Compound  Space group  Functional  Result
AgBeF₃  C2/c, #15  r²SCAN  mean net atomic charge of Ag from Bader analysis 0.81 e; mean net atomic charge of Be from Bader analysis 1.78 e; mean net atomic charge of F from Bader analysis -0.86 e
CaIr2Al9  I41/amd  r²SCAN  mean net atomic charge of Ca from Bader analysis 1.36 e; mean net atomic charge of Ir from Bader analysis -5.51 e; mean net atomic charge of Al from Bader analysis 1.07 e
PtCu₄Ag  P-1, #2  r²SCAN  mean net atomic charge of Pt from Bader analysis -0.68 e; mean net atomic charge of Cu from Bader analysis 0.18 e; mean net atomic charge of Ag from Bader analysis -0.02 e
Rh₂Zn₅Ga  Pbam, #55  r²SCAN  mean net atomic charge of Rh from Bader analysis -0.70 e; mean net atomic charge of Zn from Bader analysis 0.21 e; mean net atomic charge of Ga from Bader analysis 0.37 e
Na₂Pb₂MgO₆  C2/m, #12  r²SCAN  mean net atomic charge of Na from Bader analysis 0.88 e; mean net atomic charge of Pb from Bader analysis 2.05 e; mean net atomic charge of Mg from Bader analysis 1.75 e; mean net atomic charge of O from Bader analysis -1.27 e
La₂NiRhSi₄  Amm2, #38  r²SCAN  mean net atomic charge of La from Bader analysis 1.47 e; mean net atomic charge of Ni from Bader analysis -0.33 e; mean net atomic charge of Rh from Bader analysis -1.12 e; mean net atomic charge of Si from Bader analysis -0.37 e
Y₆CP₂Te₃  C2/m, #12  r²SCAN  mean net atomic charge of Y from Bader analysis 1.77 e; mean net atomic charge of C from Bader analysis -2.39 e; mean net atomic charge of P from Bader analysis -2.03 e; mean net atomic charge of Te from Bader analysis -1.39 e
ScInCl₄  Pbcn, #60  r²SCAN+rVV10  mean net atomic charge of Sc from Bader analysis 2.00 e; mean net atomic charge of In from Bader analysis 0.85 e; mean net atomic charge of Cl from Bader analysis -0.71 e
La2NiCu3Ge4  P-4m2  r²SCAN  mean net atomic charge of La from Bader analysis 1.54 e; mean net atomic charge of Ni from Bader analysis -0.35 e; mean net atomic charge of Cu from Bader analysis -0.29 e; mean net atomic charge of Ge from Bader analysis -0.47 e
CsCrVCl₆  P312, #149  r²SCAN+U+rVV10  mean net atomic charge of Cs from Bader analysis 0.90 e; mean net atomic charge of Cr from Bader analysis 1.66 e; mean net atomic charge of V from Bader analysis 1.47 e; mean net atomic charge of Cl from Bader analysis -0.67 e
HoCo₂Ge₂  I4/mmm, #139  r²SCAN  mean net atomic charge of Ho from Bader analysis 1.65 e; mean net atomic charge of Co from Bader analysis -0.29 e; mean net atomic charge of Ge from Bader analysis -0.54 e
Ag₂Sc₂GeO₆  C2/m, #12  r²SCAN  mean net atomic charge of Ag from Bader analysis 0.58 e; mean net atomic charge of Sc from Bader analysis 2.09 e; mean net atomic charge of Ge from Bader analysis 2.50 e; mean net atomic charge of O from Bader analysis -1.31 e
Ca₃Pd₂In₉  Immm, #71  r²SCAN  mean net atomic charge of Ca from Bader analysis 1.37 e; mean net atomic charge of Pd from Bader analysis -0.81 e; mean net atomic charge of In from Bader analysis -0.28 e
Ti₂MnAl₃  P6₃/mmc, #194  r²SCAN  mean net atomic charge of Ti from Bader analysis 1.05 e; mean net atomic charge of Mn from Bader analysis -1.70 e; mean net atomic charge of Al from Bader analysis -0.13 e
BaCN₂  R-3m, #166  r²SCAN  mean net atomic charge of Ba from Bader analysis 1.61 e; mean net atomic charge of C from Bader analysis 1.66 e; mean net atomic charge of N from Bader analysis -1.64 e
Li₄Au₅  I4/mmm, #139  r²SCAN  mean net atomic charge of Li from Bader analysis 0.87 e; mean net atomic charge of Au from Bader analysis -0.70 e
SrSnSiO₅  C2/c, #15  r²SCAN  mean net atomic charge of Sr from Bader analysis 1.66 e; mean net atomic charge of Sn from Bader analysis 2.64 e; mean net atomic charge of Si from Bader analysis 3.31 e; mean net atomic charge of O from Bader analysis -1.52 e
CaY4Zn5  P4/mmm  r²SCAN  mean net atomic charge of Ca from Bader analysis 1.30 e; mean net atomic charge of Y from Bader analysis 1.48 e; mean net atomic charge of Zn from Bader analysis -1.45 e
YPt₇P₂  I4/mmm, #139  r²SCAN  mean net atomic charge of Y from Bader analysis 1.82 e; mean net atomic charge of Pt from Bader analysis -0.35 e; mean net atomic charge of P from Bader analysis 0.32 e
CuAlW2O8  P2/c  r²SCAN  mean net atomic charge of Cu from Bader analysis 1.04 e; mean net atomic charge of Al from Bader analysis 2.60 e; mean net atomic charge of W from Bader analysis 3.05 e; mean net atomic charge of O from Bader analysis -1.22 e
LaCr₃Ti₄O₁₂  Im-3, #204  r²SCAN+U  mean net atomic charge of La from Bader analysis 2.12 e; mean net atomic charge of Cr from Bader analysis 1.49 e; mean net atomic charge of Ti from Bader analysis 2.31 e; mean net atomic charge of O from Bader analysis -1.32 e
Sr₂MgZn₄Si₃  P-4m2, #115  r²SCAN  mean net atomic charge of Sr from Bader analysis 1.35 e; mean net atomic charge of Mg from Bader analysis 1.45 e; mean net atomic charge of Zn from Bader analysis -0.33 e; mean net atomic charge of Si from Bader analysis -0.94 e
Ti3PS3  I4132  r²SCAN  mean net atomic charge of Ti from Bader analysis 1.67 e; mean net atomic charge of P from Bader analysis -1.65 e; mean net atomic charge of S from Bader analysis -1.11 e
Rb₅Tc₂O₆  C2/c, #15  r²SCAN  mean net atomic charge of Rb from Bader analysis 0.84 e; mean net atomic charge of Tc from Bader analysis 1.44 e; mean net atomic charge of O from Bader analysis -1.18 e